Simulation summary

Pb2Be2AsP3 (space group No. 5); G0W0 from r2SCAN (with r2SCAN's spin-orbit coupling added); calculated minimum direct band gap (G0W0+SOC) 0.78 eV; calculated G₀W₀+SOC gap difference Eg(direct) − Eg(fundamental) 0.17 eV
Rb2Se2O7 (space group No. 15); G0W0 from r2SCAN (with r2SCAN's spin-orbit coupling added); calculated minimum direct band gap (G0W0+SOC) 7.16 eV; calculated G₀W₀+SOC gap difference Eg(direct) − Eg(fundamental) 0.05 eV
Zn3SeS2 (space group No. 9); G0W0 from r2SCAN (with r2SCAN's spin-orbit coupling added); calculated minimum direct band gap (G0W0+SOC) 3.26 eV; calculated G₀W₀+SOC gap difference Eg(direct) − Eg(fundamental) 0.00 eV
Mo2Ba3O9 (space group No. 167); G0W0 from r2SCAN (with r2SCAN's spin-orbit coupling added); calculated minimum direct band gap (G0W0+SOC) 4.81 eV; calculated G₀W₀+SOC gap difference Eg(direct) − Eg(fundamental) 0.04 eV
BaY2Si2O7F2 (space group P-1); G0W0 from r2SCAN (with r2SCAN's spin-orbit coupling added); calculated minimum direct band gap (G0W0+SOC) 8.20 eV; calculated G₀W₀+SOC gap difference Eg(direct) − Eg(fundamental) 0.00 eV
Bi2BaO4 (space group No. 12); G0W0 from r2SCAN (with r2SCAN's spin-orbit coupling added); calculated minimum direct band gap (G0W0+SOC) 4.40 eV; calculated G₀W₀+SOC gap difference Eg(direct) − Eg(fundamental) 0.08 eV
Cd4OS3 (space group P-43m); G0W0 from r2SCAN (with r2SCAN's spin-orbit coupling added); calculated minimum direct band gap (G0W0+SOC) 1.54 eV; calculated G₀W₀+SOC gap difference Eg(direct) − Eg(fundamental) 0.00 eV